Y2MgPd2 (P4/mbm), wavelength: 633, thickness: 10 | DFT (PBEsol) | mean absorption cross section per unit volume of a small sphere in water at wavelengths from 400 to 700 nm: 21.6 μm² per μm³ | mean absorption cross section per unit volume of a small sphere in water at wavelengths from 700 to 1350 nm: 5.4 μm² per μm³ | imaginary part of the interband dielectric function averaged over 800–2500 nm: 41.6
TlO(OH) (R3m) | r2SCAN+rVV10 | theoretical density: 8.01 g cm⁻³ | energy relative to the most stable decomposition products: 45 meV atom⁻¹ | cohesive energy: 3.46 eV/atom
GdCo4B4 (P42/nmc) | r2SCAN meta-GGA | theoretical density: 8.29 g cm⁻³ | energy relative to the most stable decomposition products: 21 meV atom⁻¹ | cohesive energy: 5.69 eV/atom | DOS at the Fermi level: 0.29 per eV per atom
Ca2Al3O6 (I-43m) | r2SCAN with independent particles and HSE06's gap, where absorption reaches 1 per μm (remark: by direct transitions alone, 0.21 eV above the indirect gap) | photon energy at α = 1 × 10⁴ cm⁻¹: 2.00 eV